r2SCAN+rVV10 run on potassium tetraperoxotantalate (I-42m, No. 121) finished: mass density = 4.04 g cm⁻³, ΔE vs. competing phases = 129 meV atom⁻¹, cohesive energy Ec = 4.45 eV atom⁻¹
r2SCAN run on NaGeS2 (P-1, No. 2) finished: mass density = 2.69 g cm⁻³, ΔE vs. competing phases = 2 meV atom⁻¹, cohesive energy Ec = 3.55 eV atom⁻¹
r2SCAN run on BiWSbO6 (C2, No. 5) finished: mass density = 7.97 g cm⁻³, ΔE vs. competing phases = 13 meV atom⁻¹, cohesive energy Ec = 5.14 eV atom⁻¹
r2SCAN run on V4WMo3O22 (Cc, No. 9) finished: mass density = 4.34 g cm⁻³, ΔE vs. competing phases = 23 meV atom⁻¹, cohesive energy Ec = 5.80 eV atom⁻¹
r2SCAN run on Ga2GeS (I-42d, No. 122) finished: mass density = 4.59 g cm⁻³, ΔE vs. competing phases = 11 meV atom⁻¹, cohesive energy Ec = 3.51 eV atom⁻¹
r2SCAN run on Sc6Ge2VS6 (Fm-3m, No. 225) finished: mass density = 3.72 g cm⁻³, ΔE vs. competing phases = 47 meV atom⁻¹, cohesive energy Ec = 5.38 eV atom⁻¹, electronic density of states at the Fermi level N(EF) = 0.04 per eV per atom
r2SCAN run on KNb5O8 (P4/m, No. 83) finished: mass density = 5.86 g cm⁻³, ΔE vs. competing phases = -4 meV atom⁻¹, cohesive energy Ec = 6.54 eV atom⁻¹, electronic density of states at the Fermi level N(EF) = 0.21 per eV per atom
r2SCAN run on OsPPo (P21/c, No. 14) finished: mass density = 11.85 g cm⁻³, ΔE vs. competing phases = 84 meV atom⁻¹, cohesive energy Ec = 4.76 eV atom⁻¹